We ran r2SCAN meta-GGA on a Si-on-Hf substitution neighboring a Sn-on-Hf substitution in monoclinic HfO2 (charge 0) and found that its Bader charge of one Hf atom 4.1 Å from the defect center is 2.64 e, its Bader charge of one O atom 4.2 Å from the defect center is -1.30 e and its Bader charge of one Hf atom 5.2 Å from the defect center is 2.67 e.